With r²SCAN, we obtain for AgBi$_3$S$_5$ (C2/m, no. 12) a stiffness coefficient c$_{44}$ of 6.9 GPa, a stiffness coefficient c$_{55}$ of 22.1 GPa, a stiffness coefficient c$_{66}$ of 23.6 GPa, a stiffness coefficient c$_{15}$ of 7.0 GPa, a stiffness coefficient c$_{25}$ of 4.7 GPa and a stiffness coefficient c$_{35}$ of 14.9 GPa.